RPBE//rev-vdW-DF2 run on the reaction N2* → 2 N* on Al/Co-terminated CoAl(110) finished: intrinsic activation energy of the surface step, from the adsorbed reactant = 2.55 eV, apparent activation energy relative to the gas-phase reactant = 2.05 eV
optB88-vdW//rev-vdW-DF2 run on reaction Mo(C6H6)2* → Mo(cyclo[CCHCHCHCHCH])(C6H6)* + H* on Mo(111) (remark: the same calculation in rev-vdW-DF2 missed its lab check) finished: intrinsic activation energy of the surface step, from the adsorbed reactant = 0.56 eV, apparent activation energy relative to the gas-phase reactant = -0.83 eV
rev-vdW-DF2 run on the reaction CH2* → CH* + H* on Al/Sc-terminated Al3Sc(111) (remark: this method missed its lab check) finished: intrinsic activation energy of the surface step, from the adsorbed reactant = 1.29 eV
RPBE//rev-vdW-DF2 run on reaction Al(iPr-amd)Cl2* → Al(iPr-amd)Cl* + Cl* on Al/Ni-terminated NiAl(110), iPr-amd: N,N'-diisopropylacetamidinate (remark: the reactant is unbound in this method, so this means little) finished: intrinsic activation energy of the surface step, from the adsorbed reactant = 0.11 eV
r²SCAN+rVV10//rev-vdW-DF2 run on H loss from cyclo[CH2CH2CH2CH2CH2]* to the surface, giving cyclo[CH2CH2CH2CH2CH]* + H*, on Ir(211) (remark: the same calculation in rev-vdW-DF2 missed its lab check) finished: intrinsic activation energy of the surface step, from the adsorbed reactant = 0.18 eV, apparent activation energy relative to the gas-phase reactant = -0.75 eV
optB88-vdW//rev-vdW-DF2 run on the reaction CH3OH* → CH3O* + H* on Ru(10-11) (remark: the same calculation in rev-vdW-DF2 missed its lab check) finished: intrinsic activation energy of the surface step, from the adsorbed reactant = 0.53 eV, apparent activation energy relative to the gas-phase reactant = -0.32 eV
optB88-vdW//rev-vdW-DF2 run on the reaction NO* → N* + O* on Co(0001) (remark: the same calculation in rev-vdW-DF2 missed its lab check) finished: intrinsic activation energy of the surface step, from the adsorbed reactant = 0.95 eV
RPBE//rev-vdW-DF2 run on the reaction MoH2Cp2* → MoH2(cyclo[CCHCHCHCH])(Cp)* + H* on Si-terminated tetragonal MoSi2(112) (remark: the surface itself rearranges; the barrier may be too low, as DFT didn't follow the whole path; a much lower path may exist) finished: intrinsic activation energy of the surface step, from the adsorbed reactant = 1.61 eV, apparent activation energy relative to the gas-phase reactant = 1.51 eV
optB88-vdW//rev-vdW-DF2 run on the reaction CNH2* → CNH* + H* on Al/Ir-terminated IrAl(110) (remark: the same calculation in rev-vdW-DF2 missed its lab check) finished: intrinsic activation energy of the surface step, from the adsorbed reactant = 1.27 eV
optB88-vdW//rev-vdW-DF2 run on NH(ads) → H(ads) + N(ads) on Rh(111) at 13.9 nm⁻² F precoverage, slab cell with a surface area of 1.01 nm² (remark: the same calculation in rev-vdW-DF2 missed its lab check on clean surfaces' barriers) finished: intrinsic activation energy of the surface step, from the adsorbed reactant = 2.04 eV, change in apparent activation energy relative to the clean surface, both measured from the gas phase = 2.32 eV
rev-vdW-DF2 run on dissociation of adsorbed CH2CCHCH into adsorbed CH2CCHC and an adsorbed H atom on Si-terminated PtSi(011) (axes b < a < c) (remark: this method missed its lab check) finished: intrinsic activation energy of the surface step, from the adsorbed reactant = 2.30 eV
optB88-vdW//rev-vdW-DF2 run on (CH3)3CNH2(a) → CH3C(CH2)(CH3)NH2(a) + H(a) on the Cu(111) facet (remark: the same calculation in rev-vdW-DF2 missed its lab check) finished: intrinsic activation energy of the surface step, from the adsorbed reactant = 1.58 eV, apparent activation energy relative to the gas-phase reactant = 0.59 eV
rev-vdW-DF2 run on reaction Ni(iPr-dad)2* → Ni(iPr-dad)* + iPr-dad* on Ni-terminated δ-Ni2Si(100) (axes b < a < c), iPr-dad: 1,4-diisopropyl-1,4-diazabutadiene (remark: this method missed its lab check) finished: intrinsic activation energy of the surface step, from the adsorbed reactant = 1.00 eV, apparent activation energy relative to the gas-phase reactant = -1.18 eV
optB88-vdW//rev-vdW-DF2 run on AlH(CH3)2I_ads → Al(CH3)2I_ads + H_ads on aluminum-terminated Al3Ta(110) (remark: the same calculation in rev-vdW-DF2 missed its lab check; the saddle is mainly another motion than the bond's breaking) finished: intrinsic activation energy of the surface step, from the adsorbed reactant = 0.67 eV
rev-vdW-DF2 run on scission of HN(CH3)2* into N(CH3)2* and H* on Si-terminated MnP-type RhSi(011) (cell axes ordered b < a < c) (remark: this method missed its lab check) finished: intrinsic activation energy of the surface step, from the adsorbed reactant = 0.84 eV, apparent activation energy relative to the gas-phase reactant = -0.76 eV
rev-vdW-DF2 run on Al(CH3)2ClI* -> Al(CH3)2Cl* + I* on γ-TiAl(110) with Al termination (remark: this method missed its lab check) finished: intrinsic activation energy of the surface step, from the adsorbed reactant = 0.55 eV
r²SCAN+rVV10//rev-vdW-DF2 run on the reaction SiFI* → SiI* + F* on Ni/Si-terminated NiSi(111) (remark: the same calculation in rev-vdW-DF2 missed its lab check; the surface itself rearranges; an adsorbate has partly split) finished: intrinsic activation energy of the surface step, from the adsorbed reactant = 1.13 eV
r²SCAN+rVV10//rev-vdW-DF2 run on CHCH(O)CHCHC* → CCHCHCHO* + CH* on W(110) (remark: the same calculation in rev-vdW-DF2 missed its lab check) finished: intrinsic activation energy of the surface step, from the adsorbed reactant = 0.34 eV
r²SCAN+rVV10//rev-vdW-DF2 run on TiI3(a) → TiI2(a) + I(a) on Ti5Si3(0001)-Si/Ti (remark: the same calculation in rev-vdW-DF2 missed its lab check; run without spin, with rev-vdW-DF2's change with spin added; the saddle is mainly another motion than the bond's breaking) finished: intrinsic activation energy of the surface step, from the adsorbed reactant = 0.05 eV
rev-vdW-DF2 run on splitting of surface-bound NH into hydrogen and nitrogen adatoms on the Si-terminated (021) face of TiSi2 in the C49 structure (a axis shortest, b axis longest) (remark: this method missed its lab check) finished: intrinsic activation energy of the surface step, from the adsorbed reactant = 1.33 eV
optB88-vdW//rev-vdW-DF2 run on SiHBr3_ads → SiHBr2_ads + Br_ads on silicon-terminated Mo3Si(110) (remark: the same calculation in rev-vdW-DF2 missed its lab check; it probably has a faster way to split; DFT didn't follow the whole path) finished: intrinsic activation energy of the surface step, from the adsorbed reactant = 0.00 eV, apparent activation energy relative to the gas-phase reactant = -0.66 eV
RPBE//rev-vdW-DF2 run on C–O bond scission in cyclo[CH(O)CHCHCHCH]* to give C5H5* and O* on Ni(111) finished: intrinsic activation energy of the surface step, from the adsorbed reactant = 0.48 eV